{"formula": "vacuum-separated ZrO2 (111) slab containing 8 cation planes and constructed from the non-centrosymmetric orthorhombic structure (space group Pca2_1)", "case": "polar direction c, 46 Å² surface cell with 1 H⁺ attached to the negative face and 1 OH⁻ to the positive face", "xc": "LDA on r²SCAN+rVV10 geometries", "remark": "not checked against measurements; sensitive to the arrangement of H", "vacuum level (VL) offset of the +P face with respect to the −P face [eV]": 0.49}
{"formula": "O vacancy in the vicinity of the a-In3GaZn2O8/a-Al2O3 interface", "case": "site in the amorphous Al2O3 film, 4.2 Å off interface 2, CN = 3 (Al), electron chemical potential at the a-In3GaZn2O8 VBM, with respect to O2 molecules", "xc": "HISS", "remark": "one site in one model; not checked against measurements", "formation energy, charge state +1 [eV]": 2.75, "formation energy, charge state 0 [eV]": 6.66}
{"formula": "the reaction CH3C(O)NCH* + O* → CH3C(O)NC* + OH* on Ru(10-15)", "xc": "rev-vdW-DF2", "remark": "this method missed its lab check", "activation energy relative to the separately adsorbed reactants [eV]": 1.40}
{"formula": "C", "sg": "Fd-3m", "case": "Hg on C's site, net spin 2 μB at charge 0 and 1 μB at charge -1", "xc": "HISS", "remark": "the spin is unsure; this method missed its lab check", "(0/-) CTL above the VBM [eV]": 3.09, "(0/-) CTL below the CBM [eV]": 2.93}
{"formula": "short-circuited CoSi2(001)/Hf0.5Zr0.5O2(001)/CoSi2(001) capacitor with a ferroelectric Pca2_1 film and Si-terminated electrodes", "case": "8 cation planes thick, ordered alloy, fluorite-type CoSi2 strained to fit the film, abrupt single-domain model, polarization counted from cubic fluorite, with 1 O removed for each outermost cation at its top interface, polarized away from the top interface", "xc": "HSE06 band edges on the r²SCAN+rVV10 line-up", "remark": "this method missed its lab check; the electrode is strained by up to 5.1%", "Schottky barrier for electrons ΦBn (P away from the contact) [eV]": 1.96, "EC − EF at the interface that the polarisation points towards [eV]": 1.95, "hole injection barrier at the electrode from which the polarization points away [eV]": 3.81, "hole barrier height for polarization directed toward the interface [eV]": 3.81}
{"formula": "a-Al2O3 with a surface OH coverage of 7.2 per nm²", "case": "reaction Mo(C6H6)2 → Mo(C6H6)* + C6H6 at a full inhibitor layer of acetic acid (bound by AcOH + OH* → C2H3O2* + H2O; 5.4 per nm²), 1.11 nm² periodic slab, gas held at 10 Pa", "xc": "transition-state theory on rev-vdW-DF2//r²SCAN+rVV10", "remark": "not checked against measurements; a structure isn't fully relaxed; from a constrained structure, not a true saddle; one patch of a glass that a learned potential made; the reference layer relaxed to a lower form; the separated products may be too high; the slab has a lower form; the true top may be higher; with estimated vibrations", "log10 of the net turnover frequency in s⁻¹ at 150 °C, neglecting competing reactions": -40.6, "log10 of the net turnover frequency in s⁻¹ at 250 °C, neglecting competing reactions": -32.6, "log10 of the net turnover frequency in s⁻¹ at 350 °C, neglecting competing reactions": -27.2}
{"formula": "(0001) surface of β-Si3N4 bearing 6.0 NH2 and 6.0 NH per square nanometer", "case": "band of the rock of CH3 bonded to Si (mixed with the antisymmetric Si-C stretch of CH3 bonded to Si; the 3rd highest in wavenumber of 3 such; one mode per cell) at the reacting site after the step N-H* + SiMe2(NMe2)2 → N-SiMe2(NMe2)* + HNMe2, in-plane cell area of 1.5 nm²", "xc": "PBEsol", "remark": "not checked against measurements; the product may have lower forms; rough, from few k-points", "in-plane infrared intensity Ix + Iy per cell [km/mol]": 2.3}
{"formula": "HF2⁻-induced Si–Si cleavage of SiHF2-SiH3 in water (cluster model for Si)", "case": "3 added explicit waters, c(etchant) = 1 mol/L, along the associative path", "xc": "B3LYP-D4/C-PCM", "remark": "this method missed its lab check", "increase in Gibbs energy at 25 °C across the pair of points setting the barrier in ωB97M-V [kJ mol⁻¹]": 82.2}
{"formula": "atomic O adlayer on Hf/N-terminated HfN(100)", "case": "in-plane cell area 1.03 nm²", "xc": "r²SCAN+rVV10//rev-vdW-DF2", "remark": "not checked against measurements; the surface itself rearranges; at best metastable in rev-vdW-DF2; the program warned about an electronic state; may be far too high, as forms that rebuild the surface were set aside", "average formation energy per adsorbate at a coverage of 5.8 nm⁻², relative to gas-phase O2 [eV]": -4.10, "average formation energy per adsorbate at a coverage of 6.8 nm⁻², relative to gas-phase O2 [eV]": -3.90}
{"formula": "h-BN-like layered hexagonal AlN (layers held flat)", "case": "on a wurtzite-phase (0001) template at 0% epitaxial strain", "xc": "LDA", "remark": "not checked against measurements", "ΔE vs. wurtzite film [meV per formula unit]": 405.3}
{"formula": "HfZrO4", "sg": "Pc", "case": "Ti on Hf's site, polar orthorhombic phase, Hf and Zr in alternate (001) planes, charge -1, spin 1/2, about C1 symmetry, nucleus: Ti with 7 O at 2.03 to 2.42 Å, part of the defect and with the most spin", "xc": "PBEsol on HSE06 geometries", "remark": "transition-metal guests' couplings missed their lab check; much of the isotropic part may be the PAW potential's error; the orbital term is left out, and may be large", "isotropic part of the ⁴⁷Ti hyperfine tensor [MHz]": 33.1}
{"formula": "Si4O5N2 on Si(001)", "case": "Si dangling bond (backed by three Si, a centre of the Pb family) with added S near the interface, 0.9 Å into the Si from interface 1", "xc": "HSE06", "remark": "one site in one model; the site was built around H, so may be tight; a lower structure may be missing; the passivant also bonds to other atoms; includes a wider rearrangement of the stack; not checked against measurements", "sulfur binding energy (positive when bound, relative to the free atom) for a charge-conserving reaction at q = +1 [eV]": 4.21, "E_bind (isolated S atom reference, EF = E_VBM(Si), > 0 if bound) [eV]": 4.05, "sulfur binding energy referenced to the free atom for a Fermi level in the middle of the silicon band gap (positive when bound) [eV]": 3.49}
{"formula": "gaseous FeCl2(CO)4⁻", "case": "doublet, anion of: tetracarbonyldichloroiron", "xc": "ωB97X-D3(BJ)", "bond angle ∠(Cl–Fe–Cl) [deg]": 180}
{"formula": "Hf0.5Zr0.5O2:Ce (6.25 cat%) in the monoclinic P21/c phase", "case": "fully relaxed Hf15Zr15Ce2O64 supercell, one special quasi-random structure", "xc": "HSE06 on r²SCAN+rVV10 geometries", "remark": "not checked against measurements", "relative energy with respect to the ferroelectric Pca2_1 phase [meV per formula unit]": -52.7}
{"formula": "reaction Al(N(CH3)2)3* → Al(N(CH3)2)2* + N(CH3)2* on Al-terminated θ-CuAl2(001)", "xc": "RPBE//rev-vdW-DF2", "remark": "this method puts whole depositions too far uphill", "ΔEr (each adsorbed species calculated separately) [eV]": 0.04}
{"formula": "CrB-type ZrSi", "case": "cell edges c, a, b in order of increasing length", "xc": "RPBE + Boltzmann transport with electron-phonon scattering", "remark": "the same calculation in r2SCAN missed its lab check", "electrical resistivity due to phonon scattering at 295 K, current along a [μΩ cm]": 15.2, "electrical resistivity due to phonon scattering at 295 K, current along b [μΩ cm]": 14.7, "c-axis phonon-limited resistivity at 295 K [μΩ cm]": 11.5, "resistivity due to phonon scattering at T = 295 K (1/σ_avg, with σ averaged over directions) [μΩ cm]": 13.6, "electron mean free path λ at 295 K, from the ρλ product and the phonon-limited resistivity [nm]": 17.5}